Compound & Symmetry & Theory & Result \\
\hline
IrAl5 & I4/mcm & r²SCAN & mean Bader charge (Ir) -5.74 e; mean Bader charge (Al) 1.15 e \\
Li2SnP2O7 & P-1 & r²SCAN & mean Bader charge (Li) 0.91 e; mean Bader charge (Sn) 1.53 e; mean Bader charge (P) 3.86 e; mean Bader charge (O) -1.58 e \\